Simulation summary

compound	symmetry	case	method	remark	result	experiment
orthorhombic SnCuNi₂(010) surface	Ama2	film thickness 9.2 Å	DFT-PBE	-	DOS near EF (about ±0.2 eV) 0.717 states/eV per atom	-
tetragonal TiCs₂BrICl₄(100) surface	I4mm	film thickness 3.7 Å	DFT (LDA)	-	theoretical energy gap 1.58 eV	-
SrB6	Pm-3m	-	PET-MAD-S 1.6 (machine-learned potential)	-	mean atomic volume 10.5 Å³ per atom	-
tetragonal AlBN₂	P4̄m2	Si at the N position, 1/16 substitution	DFT-r2SCAN	-	theoretical maximum bandgap in the neighbourhood of the Fermi energy 1.755 eV; theoretical energy of the lowest unoccupied state relative to the highest occupied state 0.000 eV	-
orthorhombic TiHf₂C₃(010) surface	Immm	film thickness 6.8 Å	DFT-PBEsol	-	DOS near EF (about ±0.2 eV) 0.169 states/eV per atom	-
CuInO2	R3m	(11-20) surface, 7.0 Å film	DFT-PBE	-	average nearest-neighbour interatomic distance 1.982 angstrom; film thickness (nucleus to nucleus) 5.435 angstrom; closest atom–atom distance 1.850 angstrom	-
monoclinic SnTaTe₄	P2/m	-	PBE+D3(BJ)	-	a 6.284 angstrom; lattice constant b 3.772 angstrom; cell length c 7.419 angstrom; theoretical density 7.662 g/cm3; average nearest-neighbour interatomic distance 2.819 angstrom; lattice angle β of the conventional cell 93.41 degrees	-
HfSTe	-	Bi at the Te position in a sheet, Bi doping level: 14.3%	RPBE	doubtful	E_vac − EF 4.68 eV	-
monoclinic RuZrSrBaO₆	Cm	-	DFT (LDA)	doubtful	mixing enthalpy with respect to C2/m Ba₂ZrRuO₆ and C2/m Sr₂ZrRuO₆ 4.086 meV per atom	-
rock-salt SnSb	Fm-3m	(001) surface, 9.3 Å film	DFT-PBE	doubtful	DOS near EF (about ±0.2 eV) 0.659 states/eV per atom	-
t-hafnium oxide(100) surface	-	film thickness 8.8 Å	PBE+rVV10L	-	ionisation energy 5.06 eV	-
tetragonal Ta₂Se(100) surface	P4/nmm	film thickness 5.0 Å	rev-vdW-DF2	doubtful: it includes the strain energy of another functional's geometry	γ_surf 1.93 J/m²	-
monoclinic In₂Cu₃ScO₆(010) surface	C2/m	film thickness 14.8 Å	DFT (LDA)	doubtful: it includes the strain energy of another functional's geometry	γ_surf 1.11 J/m²	-
AlB2-type magnesium diboride(112̄0) surface	P6/mmm	film thickness 4.6 Å	DFT-PBEsol	-	E_vac − EF 4.35 eV	-
cubic Hg₂Cs	Fd3̄m	Rb at the Cs position, 1/8 substitution	optB88-vdW	doubtful	DOS near EF (about ±0.4 eV) 0.587 states/eV per atom	-
zinc-blende BP	F-43m	Si substituting for P, 1 in 27	DFT-PBEsol	doubtful: the moment doesn't fit the electron count, so bands are partly filled on this k-mesh	net μ_spin per cell 0.748 μ_B; maximum site-projected spin moment 0.032 μ_B	-
Cd5STe4	R3m	(11-20) surface, 8.9 Å film	DFT (LDA)	-	EA 4.19 eV	-
MgSc	P4/mmm	-	PET-MAD-S 1.6 (machine-learned potential)	doubtful: the cell and its end members may not have kept one structure	ΔE_mix vs. P63/mmc Sc and P63/mmc Mg -52.16 meV per atom	-
rhombohedral B₄N₂AsP(112̄0) surface	R3m	film thickness 5.9 Å	BLYP	-	ionisation energy 4.70 eV	-
hexagonal TaZr₂C	P6₃/mmc	neutral vacancy on the Zr sublattice, 32-atom supercell	DFT-PBEsol	-	DOS near EF (about ±0.4 eV) 0.733 states/eV per atom	-
monoclinic Al₃Ga₄As₇	Cm	neutral vacancy on the Al sublattice (site 1 of 3), 42-atom supercell	DFT-PBE	doubtful	net μ_spin per cell 0.166 μ_B; maximum site-projected spin moment 0.028 μ_B	-
zinc-blende InP	F-43m	(110) surface, 10.5 Å film	RPBE+D3(BJ)	doubtful: it includes the strain energy of another functional's geometry	γ_surf 0.99 J/m²	surface energy 0.86 J/m² ((110) face, fracture surface energy)
fcc magnesium(001) surface	-	film thickness 15.8 Å	DFT-PBEsol	-	DOS near EF (about ±0.2 eV) 0.541 states/eV per atom	-
rhombohedral Zn₂PI	R3m	nanosheet, 2-layer	rev-vdW-DF2	-	conduction-band effective mass 0.17 mₑ	-
hexagonal Cr₂AsSb(112̄0) surface	P6̄m2	film thickness 5.7 Å	DFT-PBE	-	total magnetic moment per atom 1.49 μ_B/atom	-
orthorhombic PtSi₂C₂Sn(010) surface	Imm2	film thickness 9.7 Å	r2SCAN+SOC	doubtful: it includes the strain energy of another functional's geometry	γ_surf 1.52 J/m²	-
trigonal Ga₆P₅As	P3m1	neutral vacancy on the Ga sublattice (site 6 of 6), pure-element reservoirs, 36-atom supercell	DFT-PBEsol	doubtful	formation energy E_f 2.95 eV	-
CdAs	Pbca	-	PBEsol+D3(BJ)	doubtful: it includes the strain energy of another functional's geometry	formation energy per atom 0.01 eV per atom	-
rhombohedral RuBiO₃(112̄0) surface	R3c	film thickness 11.6 Å	DFT-r2SCAN	-	DOS near EF (about ±0.2 eV) 0.594 states/eV per atom	-
orthorhombic Al₃As₂Sb	Imm2	-	DFT-PBE	-	theoretical energy gap 1.12 eV	-
orthorhombic silver(III) oxide (Ag₂O₃)	Fdd2	(010)-oriented surface, film thickness 9.6 Å	DFT-PBEsol	-	γ_surf 1.16 J/m²	-
monoclinic PdPtSe₄(010) surface	P2₁/c	film thickness 11.8 Å	DFT-HSE06	-	ionisation energy 5.08 eV	-